Formula  Symmetry  Method  Result
Ta$_4$CN  C2/m  DFT-r2SCAN  mass density 15.29 g/cm³; energy relative to competing phases 47 meV per atom; cohesive energy (E$_{coh}$) 8.20 eV/atom; N(E$_F$) 0.38 per eV per atom
Bi$_7$TaO$_{16}$  P$\bar{1}$  DFT-r2SCAN  mass density 9.27 g/cm³; energy relative to competing phases 9 meV per atom; cohesive energy (E$_{coh}$) 4.31 eV/atom